DFT results

r2SCAN+rVV10 with PBEsol's Born charges and ε∞ run on perovskite (SrHfO3)_8 cell with Ga occupying 1 and Nb occupying 1 of the Hf positions, lowest arrangement found, stress-free, space group P-1, pseudocubic axes a ≤ b ≤ c, single domain at 0 K and fixed strain (remark: this method missed its lab check) finished: smallest principal component of the static permittivity tensor = 28.3, middle eigenvalue of the static dielectric tensor = 31.1, largest eigenvalue of the static dielectric tensor = 41.3
DFT (LDA) run on anatase cell of 8 TiO2 units with 1 Y and 1 V occupying Ti positions, lowest arrangement found, stress-free, space group Cmm2, the ideal anatase cell's axes a ≤ b, single domain at 0 K and fixed strain (remark: the same calculation in r2SCAN+rVV10 missed its lab check; functionals disagree over twofold along one direction; functionals give different space groups; the cell is polar, so this may be a frozen ferroelectric's response) finished: smallest principal component of the static permittivity tensor = 20.9, middle eigenvalue of the static dielectric tensor = 45.9, largest eigenvalue of the static dielectric tensor = 102
r2SCAN+rVV10 with PBEsol's Born charges and ε∞ run on TiO2:Al,H (rutile, 1 Al_Ti + 1 H_i in 8 f.u.), lowest arrangement found, (001) film at -2% biaxial strain, space group P1, the ideal rutile cell's axes a ≤ b, single domain at 0 K and fixed strain (remark: this method missed its lab check; undoped rutile TiO2 comes out much too soft) finished: smallest principal component of the static permittivity tensor = 61.0, middle eigenvalue of the static dielectric tensor = 104, largest eigenvalue of the static dielectric tensor = 129
r2SCAN+rVV10 with PBEsol's Born charges and ε∞ run on rutile TiO2/SiO2 (110) superlattice, 3 and 1 cation planes in turn, stress-free, space group Pmma, the ideal rutile cell's axes a ≤ b, single domain at 0 K and fixed strain (remark: this method missed its lab check; functionals give different space groups; undoped rutile TiO2 comes out much too soft) finished: smallest principal component of the static permittivity tensor = 43.4, middle eigenvalue of the static dielectric tensor = 69.3, largest eigenvalue of the static dielectric tensor = 186
r2SCAN+rVV10 with PBEsol's Born charges and ε∞ run on rutile TiO2 with 1 Mg for Ti and 1 interstitial Mg in 8 formula units, lowest arrangement found, stress-free, space group P1, the ideal rutile cell's axes a ≤ b, single domain at 0 K and fixed strain (remark: this method missed its lab check; undoped rutile TiO2 comes out much too soft) finished: smallest principal component of the static permittivity tensor = 13.3, middle eigenvalue of the static dielectric tensor = 47.4, largest eigenvalue of the static dielectric tensor = 61.8
r2SCAN+rVV10 with PBEsol's Born charges and ε∞ run on 8-formula-unit CaTiO3 perovskite supercell with 2 La substituted for Ca and 2 Sc for Ti, one quasi-random cell, stress-free, space group P1, pseudocubic axes a ≤ b ≤ c, single domain at 0 K and fixed strain (remark: this method missed its lab check; the perovskite cell's tilts and polarity may come from its cation order; functionals disagree on how polar it is; the cell is polar, so this may be a frozen ferroelectric's response; r2SCAN+rVV10 overestimates undoped CaTiO3's permittivity) finished: smallest principal component of the static permittivity tensor = 55.6, middle eigenvalue of the static dielectric tensor = 80.6, largest eigenvalue of the static dielectric tensor = 282
r2SCAN+rVV10 with PBEsol's Born charges and ε∞ run on SrTiO3–SrHfO3 perovskite superlattice with (001) orientation, 1 and 1 cation planes in turn, stress-free, space group Pc, pseudocubic axes a ≤ b, single domain at 0 K and fixed strain (remark: this method missed its lab check; the cell is polar, so this may be a frozen ferroelectric's response; its symmetry isn't settled; omits the quantum motion that keeps real SrTiO3 non-polar) finished: smallest principal component of the static permittivity tensor = 38.0, middle eigenvalue of the static dielectric tensor = 47.1, largest eigenvalue of the static dielectric tensor = 65.2
r2SCAN+rVV10 with PBEsol's Born charges and ε∞ run on rutile TiO2 with 2 Y for Ti and 2 F for O in 8 formula units, lowest arrangement found, stress-free, space group P1, the ideal rutile cell's axes a ≤ b, single domain at 0 K and fixed strain (remark: this method missed its lab check; the rutile cell is partly reconstructed; undoped rutile TiO2 comes out much too soft) finished: smallest principal component of the static permittivity tensor = 14.4, middle eigenvalue of the static dielectric tensor = 35.6, largest eigenvalue of the static dielectric tensor = 63.6
r2SCAN+rVV10 with PBEsol's Born charges and ε∞ run on rutile-type TiO2 with 1 Ga on the Ti sublattice and 1 Cl on the O sublattice per 8-formula-unit cell, lowest arrangement found, stress-free, space group Cm, the ideal rutile cell's axes a ≤ b, single domain at 0 K and fixed strain (remark: this method missed its lab check; the cell is polar, so this may be a frozen ferroelectric's response; undoped rutile TiO2 comes out much too soft) finished: smallest principal component of the static permittivity tensor = 29.6, middle eigenvalue of the static dielectric tensor = 82.4, largest eigenvalue of the static dielectric tensor = 112
r2SCAN+rVV10 with PBEsol's Born charges and ε∞ run on rutile TiO2 with 4 interstitial H and 1 Ti vacancy in 16 formula units, lowest arrangement found, stress-free, space group C2/m, the ideal rutile cell's axes a ≤ b, single domain at 0 K and fixed strain (remark: this method missed its lab check; functionals disagree over twofold along one direction; functionals disagree on whether it's polar; undoped rutile TiO2 comes out much too soft) finished: smallest principal component of the static permittivity tensor = 115, middle eigenvalue of the static dielectric tensor = 145, largest eigenvalue of the static dielectric tensor = 412
DFT (LDA) run on perovskite SrTiO3 with 1 Ga substituting for Ti and 1 H interstitial per 8 formula units, lowest arrangement found, stress-free, space group Pm, pseudocubic axes a ≤ b ≤ c, single domain at 0 K and fixed strain (remark: the same calculation in r2SCAN+rVV10 missed its lab check; functionals disagree over twofold along one direction; functionals disagree on whether it's polar; the cell is polar, so this may be a frozen ferroelectric's response; omits the quantum motion that keeps real SrTiO3 non-polar) finished: smallest principal component of the static permittivity tensor = 98.1, middle eigenvalue of the static dielectric tensor = 145, largest eigenvalue of the static dielectric tensor = 317
DFT (PBEsol) run on anatase cell of 8 TiO2 units with 1 Dy and 1 Ta occupying Ti positions, lowest arrangement found, stress-free, space group P1, the ideal anatase cell's axes a ≤ b, single domain at 0 K and fixed strain (remark: the same calculation in r2SCAN+rVV10 missed its lab check; functionals disagree on whether it's polar; the cell is polar, so this may be a frozen ferroelectric's response) finished: smallest principal component of the static permittivity tensor = 22.5, middle eigenvalue of the static dielectric tensor = 58.5, largest eigenvalue of the static dielectric tensor = 60.8
r2SCAN+rVV10 with PBEsol's Born charges and ε∞ run on SrTiO3–BaTiO3 perovskite superlattice with (111) orientation, 1 and 1 cation planes in turn, stress-free, space group R3m, pseudocubic axes a ≤ b ≤ c, single domain at 0 K and fixed strain (remark: this method missed its lab check; functionals disagree over twofold along one direction; the cell is polar, so this may be a frozen ferroelectric's response; omits the quantum motion that keeps real SrTiO3 non-polar) finished: smallest principal component of the static permittivity tensor = 60.6, middle eigenvalue of the static dielectric tensor = 132, largest eigenvalue of the static dielectric tensor = 132
DFT (LDA) run on perovskite BaZrO3, (110) film at +2% biaxial strain, space group Ibam, pseudocubic axes a ≤ b, single domain at 0 K and fixed strain (remark: not checked against measurements) finished: smallest principal component of the static permittivity tensor = 46.9, middle eigenvalue of the static dielectric tensor = 62.8, largest eigenvalue of the static dielectric tensor = 70.3
r2SCAN+rVV10 with PBEsol's Born charges and ε∞ run on rutile-type TiO2 with 1 Sc on the Ti sublattice and 1 Cl on the O sublattice per 8-formula-unit cell, lowest arrangement found, stress-free, space group Cm, the ideal rutile cell's axes a ≤ b, single domain at 0 K and fixed strain (remark: this method missed its lab check; the cell is polar, so this may be a frozen ferroelectric's response; undoped rutile TiO2 comes out much too soft) finished: smallest principal component of the static permittivity tensor = 28.8, middle eigenvalue of the static dielectric tensor = 56.4, largest eigenvalue of the static dielectric tensor = 179
DFT (PBEsol) run on perovskite (BaTiO3)_8 cell with Y occupying 1 and Ta occupying 1 of the Ti positions, lowest arrangement found, stress-free, space group Cm, pseudocubic axes a ≤ b ≤ c, single domain at 0 K and fixed strain (remark: the same calculation in r2SCAN+rVV10 missed its lab check; the cell is polar, so this may be a frozen ferroelectric's response) finished: smallest principal component of the static permittivity tensor = 24.9, middle eigenvalue of the static dielectric tensor = 62.6, largest eigenvalue of the static dielectric tensor = 78.8
r2SCAN+rVV10 with PBEsol's Born charges and ε∞ run on TiO2 in the rutile structure with Zr occupying 1 of the Ti sites in 8 formula units, (110) film clamped to the lattice of IrO2, space group P1, the ideal rutile cell's axes a ≤ b, single domain at 0 K and fixed strain (remark: this method missed its lab check; for one orientation of the dopants; the cell is polar, so this may be a frozen ferroelectric's response; undoped rutile TiO2 comes out much too soft) finished: smallest principal component of the static permittivity tensor = 191, middle eigenvalue of the static dielectric tensor = 216, largest eigenvalue of the static dielectric tensor = 416
DFT (PBEsol) run on In-substituted anatase TiO2 with 2 In on the Ti sublattice and 1 vacancy on the O sublattice per 8 f.u., lowest arrangement found, stress-free, space group P1, the ideal anatase cell's axes a ≤ b, single domain at 0 K and fixed strain (remark: the same calculation in r2SCAN+rVV10 missed its lab check; the anatase cell is probably only metastable; the anatase cell is partly reconstructed) finished: smallest principal component of the static permittivity tensor = 14.6, middle eigenvalue of the static dielectric tensor = 19.4, largest eigenvalue of the static dielectric tensor = 29.0
DFT (LDA) run on SrTiO3 perovskite, (111) film clamped to the lattice of SrVO3, space group P-1, pseudocubic axes a ≤ b ≤ c, single domain at 0 K and fixed strain (remark: the same calculation in r2SCAN+rVV10 missed its lab check; functionals disagree over twofold along one direction; omits the quantum motion that keeps real SrTiO3 non-polar) finished: smallest principal component of the static permittivity tensor = 149, middle eigenvalue of the static dielectric tensor = 186, largest eigenvalue of the static dielectric tensor = 236
DFT (PBEsol) run on rutile TiO2 with 4 Y for Ti and 2 O vacancies in 8 formula units, lowest arrangement found, stress-free, space group P1, the ideal rutile cell's axes a ≤ b, single domain at 0 K and fixed strain (remark: the same calculation in r2SCAN+rVV10 missed its lab check; the rutile cell is probably only metastable; undoped rutile TiO2 comes out much too soft) finished: smallest principal component of the static permittivity tensor = 12.3, middle eigenvalue of the static dielectric tensor = 19.3, largest eigenvalue of the static dielectric tensor = 20.2
DFT (LDA) run on vacancy-containing CaTiO3 perovskite (1 Ti-site and 2 O-site vacancies in 8 formula units), lowest arrangement found, stress-free, space group P1, pseudocubic axes a ≤ b ≤ c, single domain at 0 K and fixed strain (remark: the same calculation in r2SCAN+rVV10 missed its lab check; the cell is polar, so this may be a frozen ferroelectric's response; r2SCAN+rVV10 overestimates undoped CaTiO3's permittivity) finished: smallest principal component of the static permittivity tensor = 53.3, middle eigenvalue of the static dielectric tensor = 58.5, largest eigenvalue of the static dielectric tensor = 63.3
r2SCAN+rVV10 with PBEsol's Born charges and ε∞ run on TiO2:Y,Li (rutile, 2 Y_Ti + 2 Li_i in 8 f.u.), lowest arrangement found, stress-free, space group Ima2, the ideal rutile cell's axes a ≤ b, single domain at 0 K and fixed strain (remark: this method missed its lab check; functionals disagree over twofold along one direction; functionals disagree on how polar it is; the cell is polar, so this may be a frozen ferroelectric's response; undoped rutile TiO2 comes out much too soft) finished: smallest principal component of the static permittivity tensor = 20.7, middle eigenvalue of the static dielectric tensor = 41.3, largest eigenvalue of the static dielectric tensor = 49.6
DFT (LDA) run on Dy-doped rutile TiO2 with 2 Dy replacing Ti and 1 O vacancy per 16 formula units, lowest arrangement found, stress-free, space group P1, the ideal rutile cell's axes a ≤ b, single domain at 0 K and fixed strain (remark: the same calculation in r2SCAN+rVV10 missed its lab check; the rutile cell is partly reconstructed; the rutile cell can't hold a distortion that may lower it; the cell is polar, so this may be a frozen ferroelectric's response; undoped rutile TiO2 comes out much too soft) finished: smallest principal component of the static permittivity tensor = 35.3, middle eigenvalue of the static dielectric tensor = 72.4, largest eigenvalue of the static dielectric tensor = 180
r2SCAN+rVV10 with PBEsol's Born charges and ε∞ run on 8-formula-unit SrTiO3 perovskite supercell with 1 Y substituted for Ti and 1 F for O, lowest arrangement found, stress-free, space group P1, pseudocubic axes a ≤ b ≤ c, single domain at 0 K and fixed strain (remark: this method missed its lab check; the cell is polar, so this may be a frozen ferroelectric's response; omits the quantum motion that keeps real SrTiO3 non-polar) finished: smallest principal component of the static permittivity tensor = 45.0, middle eigenvalue of the static dielectric tensor = 62.4, largest eigenvalue of the static dielectric tensor = 75.9